NH2/NH-terminated a-Si3N4 (4.3 NH2 nm⁻², 4.3 NH nm⁻²), surface Si atom (bonded to 3 N, and to F of the adsorbate; 2.4 Å below the adsorbate-free surface's top heavy atom) beside reacted NF3 (split into N2 (with N from the slab, with no bond to the surface), 2 × F (on Si) and HF (with H from the slab, with no bond to the surface)), coverage 0.86 per nm² by r2SCAN+rVV10 (remark: one small patch, and a learned potential made the glass; the surface is metastable, as it has a lower form; other products may be lower) → shortest bond length Si-N 1.68 Å, longest bond length Si-N 1.70 Å, bond length Si-F (to the adsorbate) 1.61 Å